First-principles data

According to PBEsol+DMFT, Ni7Cd [Fm-3m] has a largest persistent d-electron local moment in the paramagnet of 0.284 μB, a largest instantaneous d-shell magnetic moment of 1.032 μB and a mass enhancement factor of 2.282.
At the DFT-HSE06 level, scheelite-type scandium orthovanadate [I4_1/a] (+0.5% biaxial strain in the (001) plane) shows a unit cell dimension a of 4.873 Å, a unit-cell edge length c of 10.60 Å, a theoretical density of 4.219 g/cm³, an average nearest-neighbor distance ⟨d_NN⟩ of 1.801 Å, a shortest V–X distance (X in the first shell) of 1.719 Å and a longest V bond length in the first coordination shell of 1.719 Å. In the lab, unstrained ScVO4 (I41/amd) shows a density of 3600 kg/m³, or 3.6 g/cm³.
According to DFT-HSE06, Be2Zn3S5 [R3m] has a calculated direct band gap of 3.954 eV.
According to DFT-PBEsol, Na2ScRuO6 [Fm-3m] has a ΔE_f of -1.79 eV per atom.
At the PET-OMat-S (machine-learned potential) level, Fe2NiPd [P4/nmm] shows an elastic modulus C44 of 63.67 GPa, a Poisson's ratio (Hill) of 0.363, a longitudinal wave velocity of the polycrystalline aggregate of 5.098 km s⁻¹, a polycrystalline shear wave velocity of 2.361 km s⁻¹ and a Debye temperature (elastic) of 341.0 K.
According to PBEsol+DMFT, ZrTiNbSb [I4/mmm] has a largest persistent d-electron local moment in the paramagnet of 0.133 μB, a largest instantaneous d-shell magnetic moment of 1.732 μB and a mass enhancement factor of 1.120.
According to rev-vdW-DF2, SnPt2S2Se4 [P-3m1] has a ΔE_f of -0.42 eV per atom.
At the LAK level, IrTl2PO8 [Cmmm] shows a magnetic moment of 0.15 μ_B/atom.